orthorhombic NaSi₂N₃ in Cmc2₁, O_N | the study of a defect in HSE06 (on r²SCAN's structures) | defect's acceptor level by HSE06, above the valence-band top 4.67 eV | defect's deepest level by HSE06, from the nearer band edge 1.08 eV | dopant donor level below the conduction-band bottom, by HSE06 1.08 eV
Ca2ZnAsN in P4/mmm | r²SCAN+rVV10 | density 4.26 g/cm³ | energy above competing phases 80 meV/atom | cohesive energy 3.79 eV/atom | states at Fermi level 0.06 per eV per atom
HfZr4N4 in I4/m, (001) surface | r²SCAN | surface energy 1.55 J/m2
monoclinic BiLa₂O₅ in P2₁/c | HSE | calculated band gap 0.00 eV
Hf5O2N5 in C2/m | r²SCAN | bulk modulus 255 GPa
tetragonal CaCs₂H₄ in I4/mmm | r²SCAN | magnetic moment 0.00 μB/atom
rhombohedral ScBiTe₃ in R3m | r²SCAN+rVV10 | density 6.53 g/cm³ | energy above competing phases 24 meV/atom | cohesive energy 3.66 eV/atom
tetragonal PbTh in I4₁/amd, (114) surface | r²SCAN (remark: perhaps lowered by a distortion) | surface energy 0.78 J/m2
orthorhombic HfBa₂O₄ in Pbam | HSE | calculated least direct gap 4.47 eV
V₃K₂O₈ fresnoite | r²SCAN | shear modulus 20 GPa | Young's modulus 51 GPa
monoclinic BeGd₂EuO₅ in P2₁/c, (100) surface | r²SCAN | work function 2.09 eV
B1 PbTe, pair: Pb Te | PET-MAD scaled to r²SCAN+rVV10, in a cluster expansion on structures that the potential relaxed and DFT didn't | share of antisites at 1000 K by a learned potential's cluster expansion, scaled to DFT 0.0 % | ordering energy by a learned potential's cluster expansion, scaled to DFT 368 meV per atom